trigonal Cl7 Cr3 S1 in P3m1, No. 156 / r2SCAN+U+rVV10 / average Bader charge of Cr 1.59 e / average Bader charge of S -0.74 e / average Bader charge of Cl -0.57 e
Cs6AgAu2Br3 in C2/m / r2SCAN+rVV10 / average Bader charge of Cs 0.80 e / average Bader charge of Ag -0.70 e / average Bader charge of Au -0.79 e / average Bader charge of Br -0.83 e